Simulation summary

With r2SCAN+rVV10, we obtain for a Cl atom (in Cl3Si; bonded to Si; one of 3 alike) of reacted SiCl4 (split into Cl3Si (on O) and Cl (on Zn)) on ZnO(10-10) (wurtzite), fluorinated, 11.9 F per square nanometre (surface coverage 0.75 nm⁻²) (remark: the surface is metastable, as it has a lower form; other products may be lower) a length of the Cl–Si bond of 2.04 angstrom and a height relative to the topmost heavy atom of the surface before adsorption of 0.7 angstrom. Calculations on a Cl atom (in CH3Cl2Si; bonded to Si, and to Hf of the surface) of reacted SiMeCl3 (split into CH3Cl2Si (on Hf and O) and Cl (on Hf)) on (-111)-oriented monoclinic HfO2 after surface hydroxylation (2.3 × 10¹⁴ terminal and 2.3 × 10¹⁴ bridging OH groups/cm²) (surface coverage 0.76 nm⁻²) with r2SCAN+rVV10 (remark: other products may be lower) yield a length of the Cl–Si bond of 2.11 angstrom, a Cl–Hf bond length to the surface of 2.86 angstrom and a height relative to the topmost heavy atom of the surface before adsorption of 0.9 angstrom. Calculations on a Cl atom (in Cl3Si; bonded to Si, and to Pd of the surface) of reacted Si2Cl6 (split into Cl3Si (on Pd), 2 × Cl (on Pd) and ClSi (on Pd)) on bare (111)-oriented palladium surface (surface coverage 0.95 nm⁻²) with r2SCAN+rVV10 (remark: other products may be lower) yield a length of the Cl–Si bond of 2.18 angstrom, a Cl–Pd bond length to the surface of 2.67 angstrom and a height relative to the topmost heavy atom of the surface before adsorption of 2.6 angstrom. Calculations on a Cl atom (bonded to Si, and to Si of the surface) of intact adsorbed SiCl4 on pristine β-Si3N4(10-10) (surface coverage 0.76 nm⁻²) with r2SCAN+rVV10 (remark: at best metastable, as a reacted form is lower) yield a length of the Cl–Si bond of 2.14 angstrom, a Cl–Si bond length to the surface of 2.39 angstrom and a height relative to the topmost heavy atom of the surface before adsorption of 2.5 angstrom.